compound; space group; theory; rigidity modulus [GPa]; Young's modulus [GPa]; negative ratio of transverse to axial strain; calculated density [g cm⁻³]; bulk modulus [GPa]; universal elastic anisotropy (A_U)
tetragonal Al₄Ga₂LaRh; P4/mmm, #123; r2SCAN; 63.2; 156; 0.24; 5.44; 98.7; 0.04
triclinic cobalt(II) hexafluoroarsenate; P-1, #2; r²SCAN+U+rVV10; 18.9; 46.5; 0.23; 4.11; 27.3; 0.63
tetragonal Ga₅MnSc; P4/mmm, #123; r2SCAN; 47.0; 118; 0.26; 6.34; 80.7; 0.53
Rb2MnU3O11; R-3c; r²SCAN+U; 43.9; 116; 0.32; 7.24; 101; 0.39